Calculations on CdAg2GeTe4 (space group I-4) with hybrid DFT (HSE06) yield a volume of 32.5 Å^3/atom.

With DFT-PBEsol, we obtain for the (12-38) surface of TiNb4Mo3 (space group R-3m) a vacuum work function of 3.93 eV.

With DFT (r2SCAN), we obtain for trigonal V6C5 a total magnetic moment per atom of 0.00 μ_B/atom.

With r2SCAN+rVV10, we obtain for Lu4Ba3O9 (space group R3) a rigidity modulus of 59 GPa and a Young modulus of 152 GPa.

Calculations on In2BaGe2 (space group P-3m1) with anisotropic Eliashberg theory in r2SCAN yield an anisotropic Eliashberg T_c (r2SCAN, with any spin-orbit correction) of 0.0 K.

With DFT (r2SCAN), we obtain for the CrBa3S5 (11-22) surface (space group P63/mcm) a specific surface energy of 0.50 J/m².

Calculations on Sr3Si2As4 (space group C2/c) with DFT (r2SCAN) yield a crystallographic density D_x of 4.21 g/cm3, a formation energy with respect to competing phases of -55 meV/atom and a cohesive energy E_c of 3.92 eV atom⁻¹.

With HSEsol, we obtain for Nb2Ti5O14 (space group Cmmm) a volume of 10.6 Å^3/atom.